First-principles data

Task: estimate the SevenNet-0 (machine-learned potential) result for In2GaSb2As in P3m1, no. 156.
Answer: enthalpy of formation -0.15 eV per atom